SnSSe (Pmn2₁), free-standing 2D crystal, 1-layer slab by PBE+D3(BJ) => cleavage energy 0.33 J/m2